Computed values

| Formula | Symmetry | Case | Theory | Remark | Quadrupole coupling eQVzz/h of ⁹¹Zr [MHz] |
|---|---|---|---|---|---|
| monoclinic ZrO2 | P21/c | interstitial Zr, charge +3, spin 1/2, about C1 symmetry, nucleus: Zr with 7 O at 2.01 to 2.36 Å and 1 Zr at 2.57 Å, 2.57 Å from the atom with the most spin | r2SCAN on HSE06 geometries | not checked against measurements | 36.0 |